Calculated properties

tetragonal InAlSb₂ in P-4m2; HSE06 with spin-orbit coupling where it matters, over all directions; electron effective mass m* 0.11 m_e
orthorhombic BaLaGa₃O₇ in Cmm2; DFT-r2SCAN; bulk modulus B_0 105 GPa
calcite-type FeBO₃; HSE06, on the structure from r²SCAN+U; high-frequency dielectric constant 4.42
YPd2Sn in Pnma; DFT-r2SCAN; net magnetization 0.00 μB per atom
orthorhombic Cu₃PS₄ in Pmn2₁; DFT-HSE06; computed band gap 2.27 eV
Sc2PdGe in P21/m; DFT-r2SCAN; RMS Fermi velocity v_F,rms 3.79 10⁵ m/s; ħω_p,a 1.22 eV; plasma frequency along the b axis 1.13 eV; plasma frequency ω_p along c 2.71 eV
tetragonal Sc₄Co₃Ru in P4/mmm; DFT-r2SCAN; plasma frequency anisotropy ω_p,mid/ω_p,max along the principal axes 1; solar absorptance α_s (flat surface) 47 %; visible light transmittance of a film 10 nm thick 24 %; localized surface plasmon resonance quality factor −ε_1/ε_2 at 633 nm 0.00; reflectance R at λ = 633 nm 48 %; polarization contrast in reflectance at 633 nm 6 points
orthorhombic ZnGeN₂ in Pna2₁; HSE06 with spin-orbit coupling; spin splitting at the bottom of the conduction band with the HSE06 hybrid functional 0.000 meV; E_g (HSE06+SOC) 3.27 eV; HSE06 spin-splitting energy ΔE at the VBM 0.000 meV; linear spin-splitting coefficient at the valence band maximum (HSE06) 0.02 eV Å; HSE06 k-linear spin-splitting coefficient at the CBM 0.01 eV Å; HSE06 lowest direct band gap minus fundamental band gap, both including spin–orbit coupling 0.00 eV; vs expt.: band gap = 3.3 eV (approximate value)
chalcopyrite MgSiP2 in I-42d; DFT-r2SCAN; formation enthalpy -0.53 eV atom⁻¹
TiVGaN in P-3m1, (10-10) surface; DFT-r2SCAN; electron work function 3.91 eV
triclinic FeGe₃ in P-1, (010) surface; DFT-r2SCAN; electron work function 4.62 eV
Hf2NbC in R-3m; DFT-r2SCAN; net magnetization 0.00 μB per atom
cubic NaSrZrSbO₆ in F-43m; DFT-r2SCAN; formation enthalpy -2.69 eV atom⁻¹
anatase TiO2 in I41/amd; DFT-r2SCAN; bulk modulus B_0 199 GPa; vs expt.: bulk modulus = 183 GPa (anatase)
Ba2YInSe5 in Cmc21; AMSET without the carriers' screening of phonons (r²SCAN's bands fitted to HSE06's, with spin-orbit coupling); hole mobility at 600 K (AMSET) 3 cm²/(V s); peak thermoelectric power factor (PF) for holes calculated with AMSET at 600 K 2.2 μW/(cm K²); Seebeck coefficient calculated with AMSET at 600 K and a hole concentration of 10¹⁹ cm⁻³ 407 μV/K; p-type zT_max at 600 K for an assumed κ_lat 0.13; AMSET-calculated p-type mobility at 600 K along the axis with the second-highest mobility 2 cm²/(V s); intrinsic hole–polar-phonon scattering rate at 600 K 446.7 per ps
monoclinic BaCuTe₂ in P2₁/c, (001) surface; DFT-r2SCAN (remark: perhaps lowered by a distortion); surface energy per unit area 0.25 J m⁻²